Within HSE06 hybrid DFT, Cr₃W₃Pt₂ [R32] is found to have a density of states within about 0.4 eV of the Fermi energy of 0.497 states/eV per atom, a spin polarization ratio near the Fermi energy of 17.09 % and a highest spin moment of any atom of 2.526 μ_B.
Within DFT (PBEsol), BaZnGa [P63/mmc] is found to have a density of states within about 0.4 eV of the Fermi energy of 0.853 states/eV per atom.
Titanium-site vanadium in B11 TiAg (substituted fraction x = 1/16) was studied in r2SCAN+SOC, where its density of states within about 0.4 eV of the Fermi energy equals 0.602 states/eV per atom.
Within HSE06 hybrid DFT, Pt_Au× in Sr₃Pt₇Au₂ [C2/m] (supercell of 36 atoms) is found to have a density of states within about 0.4 eV of the Fermi energy of 0.420 states/eV per atom.
Within HSEsol, Ca₃TaO₆ [R3̄] is found to have a density of states within about 0.4 eV of the Fermi energy of 0.690 states/eV per atom.
Within HISS, Ta₅MoN₆ [P6̄] is found to have a density of states within about 0.4 eV of the Fermi energy of 0.204 states/eV per atom.
V_N× (site 1 of 2) in Hf₈C₃N₃S₂ [P3̄m1] (supercell of 48 atoms) was studied in r2SCAN meta-GGA, where its density of states within about 0.4 eV of the Fermi energy equals 0.303 states/eV per atom.
Within DFT-LDA, TiFeSi [Pnma] is found to have a density of states within about 0.4 eV of the Fermi energy of 0.595 states/eV per atom.
Within rev-vdW-DF2, ZrTaNb2 [P4/mmm] is found to have a density of states within about 0.4 eV of the Fermi energy of 1.474 states/eV per atom.
4Hb-TaSe₂ [P6₃/mmc] was studied in r2SCAN+D3(BJ)+SOC, where its density of states within about 0.4 eV of the Fermi energy equals 0.527 states/eV per atom.
Within DFT-LDA, Ga_Sn (site 2 of 2) in CaPd₁₂Sn₃ [P4/mmm] (substituted fraction x = 1/6) is found to have a density of states within about 0.4 eV of the Fermi energy of 0.621 states/eV per atom.
Within DFT (PBEsol), a neutral W-on-Ta antisite in Ta3W4Mo [R3] (32-atom cell) is found to have a density of states within about 0.4 eV of the Fermi energy of 0.731 states/eV per atom.